Formula & Symmetry & System & Theory & Remark & Result \\
\hline
the gas-phase ion-pair formation e⁻ + GaMe(hfac) → Ga(hfac)⁻ + CH3⁺ + e⁻ & - & hfac: hexafluoroacetylacetonato & B2GP-PLYP-D3(BJ)//ωB97X-D3(BJ) & not checked against measurements & 0 K thermochemical threshold energy 9.36 eV \\
β-Ga2O3 & C2/m & Er on Ga's site, octahedral Ga site, neutral & GGA-PBEsol & - & on-site force constant of Er along the softest direction 14.1 eV/Å²; on-site force constant of Er along the intermediate principal axis 19.8 eV/Å²; Er self-force constant along the stiffest principal axis 22.8 eV/Å² \\
N on O's site in amorphous Ga-Zn oxide (Ga:Zn = 5:1) & - & at an O site originally bonded to Ga at 1.84 Å, Ga at 1.92 Å, Ga at 1.96 Å & HSE06 (relaxed in HSE06) & a learned potential made the glass; not checked against measurements, and a related check on crystals missed; one site in one model & effective correlation energy U 0.55 eV \\
surface reaction CNH_ads → CN_ads + H_ads on C54-type TiSi$_2$(131) terminated by both Si and Ti atoms (axis convention a < b < c) & - & - & r2SCAN+rVV10//rev-vdW-DF2 & the same calculation in rev-vdW-DF2 missed its lab check & activation energy (E$_a$) relative to the adsorbed reactant state 1.01 eV \\
amorphous InGaZnO4 (cooled at 3 K/ps) & - & O atom (bonded to 1 In, 1 Ga and 1 Zn; 3.89 Å from the defect) at an O vacancy holding one H (charge +1; as H on metal; the missing O was bonded to 2 Ga and 1 Zn; nearest metals Ga at 1.7 Å, Zn at 1.8 Å, Ga at 2.1 Å, Zn at 3.6 Å and In at 3.6 Å) & r²SCAN & not checked against measurements; a learned potential made the glass; includes a lasting rearrangement of the glass; without the cell's charged background, about 0.2 eV higher per unit of positive charge; with the core hole its sign may differ & initial-state chemical shift of the O 1s binding energy from its mean in the defect-free film -0.10 eV; initial-state ΔBE(O 1s) vs. the same atom without the defect -0.14 eV \\
t-phase Hf$_{0.5}$Zr$_{0.5}$O$_2$ (P42/nmc) with 6.25% Sc (cation-site basis) and 1.56% compensating O vacancies (O-site basis) & - & coherent with the (001) plane of the polar phase at -2% biaxial strain, in its own most stable orientation, one SQS supercell (Hf$_{15}$Zr$_{15}$Sc$_2$O$_{63}$) & DFT-LDA & not checked against measurements & average ion-clamped dielectric constant ε$_∞$ 5.39 \\
wurtzite Al$_{0.67}$Sc$_{0.33}$N(0001) film sandwiched between Ta-terminated TaN(111) electrodes under short-circuit conditions & - & monodomain layer 8 cation planes thick, lower-fraction cation ordered into zigzag chains, abrupt junctions, B1-phase TaN strained to be commensurate with the layer, plane index rising toward the interface P points to & r2SCAN+rVV10 & not checked against measurements; the electrode is strained by up to 5.4% & out-of-plane polar cation–anion displacement in cation layer 1 0.46 Å; out-of-plane polar cation–anion displacement in cation layer 2 0.48 Å; out-of-plane polar cation–anion displacement in cation layer 3 0.47 Å; out-of-plane polar cation–anion displacement in cation layer 4 0.47 Å; out-of-plane polar cation–anion displacement in cation layer 5 0.48 Å; out-of-plane polar cation–anion displacement in cation layer 6 0.48 Å \\
bare tungsten(110) & - & H2 adsorbed on a full inhibitor layer of aniline (bound by aniline → C6H6N* + ½ H2; 2.0 per nm²), 1.48 nm² surface unit cell & rev-vdW-DF2//r2SCAN+rVV10 & r2SCAN+rVV10 missed its lab check on layers' densities and losses; includes a rearrangement of the surface; the adsorbed molecule has a nearly broken bond & ΔE$_{ads}$ for the molecularly adsorbed state (negative = stable) -0.24 eV \\